{"formula": "monoclinic Sn2Cd4Se3Te3", "sg": "No. 8", "xc": "HSE06", "volume per atom [Å³/atom]": 33.0}
{"formula": "S", "sg": "P21/c", "case": "-3.6% biaxial strain in the (100) plane", "xc": "r2SCAN+D3(BJ)", "maximum first-shell bond length around sulfur [Å]": 2.193, "strain along the (100) plane normal [%]": 4.385}
{"formula": "orthorhombic MoAg", "sg": "No. 51", "case": "lattice parameters set to MoPt values", "xc": "LDA", "electronic DOS in a window of about ±0.2 eV centered on the Fermi energy [states/eV per atom]": 0.746, "average Fermi velocity [10⁵ m/s]": 4.331}
{"formula": "monoclinic Li2CaY3S6", "sg": "No. 12", "xc": "r2SCAN+SOC", "formation energy [eV per atom]": -2.23}
{"formula": "rhombohedral In3Al2P3As2", "sg": "No. 160", "case": "at 4 gigapascals", "xc": "r²SCAN", "ΔV/V [%]": -4.916}
{"formula": "triclinic C9H5N", "sg": "No. 2", "xc": "rVV10", "remark": "without LO-TO splitting", "ω_max(Γ) [1/cm]": 3129}
{"formula": "tetragonal Ir3Si", "sg": "No. 140", "case": "(001)-plane biaxial strain: +4.5%", "xc": "r²SCAN", "electronic DOS in a window of about ±0.2 eV centered on the Fermi energy [states/eV per atom]": 0.810, "E(ε) − E(0) [meV atom⁻¹]": 69.35, "mean in-plane stress σ∥ (positive = tensile) [GPa]": 15.32}
{"formula": "Ta2NbMo5", "sg": "I4/mmm", "xc": "GGA-PBEsol", "formation energy [eV per atom]": -0.15}
{"formula": "cubic Rh2MnGa", "sg": "No. 225", "xc": "PET-OMat-S (machine-learned potential)", "volume per atom [Å³/atom]": 13.8}
{"formula": "trigonal ZrSnS2Te2", "sg": "No. 164", "xc": "LDA", "electronic DOS in a window of about ±0.2 eV centered on the Fermi energy [states/eV per atom]": 0.232}
{"formula": "NpP", "sg": "P63/mmc", "xc": "r²SCAN", "remark": "doubtful: it relaxed to a cell whose proportions differ from the given one's by over 8%; without LO-TO splitting", "ω_max(Γ) [1/cm]": 257}
{"formula": "Mg2Cd3S5", "sg": "I-4m2", "xc": "r²SCAN", "me* [m₀]": 0.22}
{"formula": "triclinic MoOBrCl3", "sg": "No. 1", "xc": "r2SCAN0", "theoretical minimum vertical band gap [eV]": 2.556}
{"formula": "tetragonal Pt3AgIn2", "sg": "No. 123", "xc": "PET-OMAD-S (machine-learned potential)", "arithmetic mean of the Voigt and Reuss shear moduli [GPa]": 41.05, "E_Hill [GPa]": 113.5, "second-order elastic constant C11 [GPa]": 197.7, "second-order elastic constant C12 [GPa]": 132.7, "second-order elastic constant C13 [GPa]": 149.5, "second-order elastic constant C33 [GPa]": 194.3}
{"formula": "orthorhombic CaLaGaGe", "sg": "No. 38", "xc": "GGA-PBEsol", "wavenumber of the lowest-lying optical phonon at the Brillouin zone centre (negative if imaginary) [1/cm]": 99.29}
{"formula": "orthorhombic Cu3ClI2", "sg": "No. 44", "xc": "PBEsol+D3(BJ)", "bulk modulus K [GPa]": 54}
{"formula": "beta-indium(II) selenide", "case": "ε = +2% along [0001], all other strain components zero", "xc": "LDA", "wavenumber of the lowest-lying optical phonon at the Brillouin zone centre (negative if imaginary) [1/cm]": 19.67}
{"formula": "PbSn2HgSe4", "sg": "Imma", "case": "Imma order with 46% unlike pairs", "xc": "PET-OMat-S (machine-learned potential)", "volume per atom [Å³/atom]": 27.6}
{"formula": "Mo4Se3", "sg": "R-3m", "xc": "PET-OMAD-S (machine-learned potential)", "second-order elastic constant C11 [GPa]": 64.85, "second-order elastic constant C12 [GPa]": 242.4, "second-order elastic constant C13 [GPa]": 64.33, "second-order elastic constant C33 [GPa]": 283.6, "second-order elastic constant C44 [GPa]": -533.5}
{"formula": "cubic YMgAl4", "sg": "No. 216", "xc": "HSE06", "volume per atom [Å³/atom]": 19.5}
{"formula": "Sr2TiPtO6", "sg": "P4/mbm", "xc": "r²SCAN", "formation energy [eV per atom]": -2.61}
{"formula": "tetragonal DyCu2Ga2", "sg": "No. 139", "xc": "r²SCAN", "maximum atom-resolved spin moment [μB]": 4.756}
{"formula": "orthorhombic AgZn5", "sg": "No. 65", "case": "ε_[010] = -1.5%, uniaxial", "xc": "r²SCAN", "volume per atom [Å³/atom]": 14.5}
{"formula": "monoclinic Sc2Bi2Sb2Te9", "sg": "No. 8", "case": "at 1 gigapascals", "xc": "rev-vdW-DF2", "volume per atom [Å³/atom]": 31.8}
{"formula": "SrCuSF", "sg": "P4/nmm", "xc": "GGA-PBEsol", "bulk modulus K [GPa]": 77}
{"formula": "monoclinic BeZnHg3Te5", "sg": "No. 6", "xc": "HSE06", "volume per atom [Å³/atom]": 31.4}
{"formula": "triclinic C4H12Br6O4Ta2", "sg": "No. 2", "case": "at 1.5 gigapascals", "xc": "HSE12+SOC", "theoretical band gap [eV]": 3.84}
{"formula": "Li2Au2SeS", "sg": "C2/m", "xc": "HSE06", "unit-cell parameter a [Å]": 10.62, "volumetric mass density [g/cc]": 5.997, "nearest-neighbor distance averaged over all atoms [Å]": 2.402, "∠(a, c) of the conventional cell [deg]": 90.16, "shortest Li–X distance (X in the first shell) [Å]": 2.441, "maximum first-shell bond length around lithium [Å]": 3.050}
{"formula": "tetragonal VCrPt6", "sg": "No. 123", "xc": "GGA-PBEsol", "volume per atom [Å³/atom]": 14.4}
{"formula": "rhombohedral Mn2Co3GaS8", "sg": "No. 166", "xc": "GGA-PBEsol", "remark": "not the ground state", "second-order elastic constant C13 [GPa]": 54.31, "second-order elastic constant C33 [GPa]": 141.1, "second-order elastic constant C44 [GPa]": 37.06, "maximum atom-resolved spin moment [μB]": 3.563, "Poisson's ratio (Voigt–Reuss–Hill average)": 0.293, "longitudinal wave velocity of the polycrystalline aggregate [km s⁻¹]": 5.435}
{"formula": "hexagonal AlAuB4", "sg": "No. 191", "case": "at 12 gigapascals", "xc": "LDA", "theoretical band gap [eV]": 0.00}
{"formula": "cubic LaAlSe3", "sg": "No. 221", "xc": "GGA-PBEsol", "electronic DOS in a window of about ±0.2 eV centered on the Fermi energy [states/eV per atom]": 0.199, "arithmetic mean of the Voigt and Reuss shear moduli [GPa]": 37.07, "E_Hill [GPa]": 95.34, "second-order elastic constant C11 [GPa]": 125.7, "second-order elastic constant C12 [GPa]": 48.53, "second-order elastic constant C44 [GPa]": 36.10}